Simulation summary

| crystal | case | functional | remark | length of the O–Mo bond [Å] | height along the surface normal, measured from the adsorbate-free slab's topmost heavy atom [Å] |
|---|---|---|---|---|---|
| amorphous HfO2 with 6.7 OH per nm² | O atom (in ClMoO2; bonded to Mo) of the adsorbed product of the step O-H* + MoO2Cl2 → O-MoO2Cl* + HCl, coverage 0.84 per nm² | r2SCAN+rVV10 | one small patch, and a learned potential made the glass; the product may have lower forms | 1.68 | 1.5 |